{"compound": "exit-channel complex of the protolysis TaF5(g) + HBr(g) → TaBrF4(g) + HF(g)", "system": "singlet state", "method": "ωB97X-D3(BJ)", "distance between the Ta and F atoms whose bond is broken in the reaction [angstrom]": 2.34, "Mayer bond index of the Ta-F bond that the reaction cleaves": 0.26, "distance between the H and Br atoms whose bond is broken in the reaction [angstrom]": 2.43, "Mayer bond index of the H-Br bond that the reaction cleaves": 0.06, "r(Ta–Br) for the bond made in the reaction [angstrom]": 2.52, "Mayer bond order (MBO) of the Ta–Br bond created during the reaction": 0.93}
{"compound": "the reactant complex of the gas-phase protolysis Ta(CH3O)2F3 + CH3OH → Ta(CH3O)3F2 + HF", "system": "singlet", "method": "ωB97X-D3(BJ)", "distance between the Ta and F atoms whose bond is broken in the reaction [angstrom]": 1.93, "Mayer bond index of the Ta-F bond that the reaction cleaves": 0.90, "distance between the H and O atoms whose bond is broken in the reaction [angstrom]": 0.97, "Mayer bond index of the H-O bond that the reaction cleaves": 0.94, "r(Ta–O) for the bond made in the reaction [angstrom]": 2.29, "Mayer bond order (MBO) of the Ta–O bond created during the reaction": 0.34}
{"compound": "the transition state of the gas-phase protolysis Ta(OH)2F3 + H2O → Ta(OH)3F2 + HF", "system": "singlet path", "method": "ωB97X-D3(BJ)", "length of the breaking Ta–F bond [angstrom]": 2.50, "Mayer bond order (MBO) of the Ta–F bond being broken": 0.17, "length of the breaking H–O bond [angstrom]": 2.58, "Mayer bond order (MBO) of the H–O bond being broken": 0.00, "forming Ta–O bond length [angstrom]": 1.94, "Mayer bond index for the forming Ta-O bond": 1.12}